DFT results

## Sc₂CdN (P6₃/mmc)
DFT (r2SCAN) results
energy relative to competing phases: 95 meV atom⁻¹
total DOS at the Fermi energy: 0.86 per eV per atom